DFT results

| crystal | system | theory | remark | +2/0 CTL referenced to the 4H-SiC VBM [eV] |
|---|---|---|---|---|
| C-for-Si substitution in the near-interface region of the SiO$_{2}$/4H-SiC(1$\bar{1}$00) stack | 0.3 Å into the 4H-SiC from interface 2, at a site bonded to 3 C + 1 O | HISS | one site in one model; includes a wider rearrangement of the stack; the same calculation in HSE06 missed its lab check | 0.90 |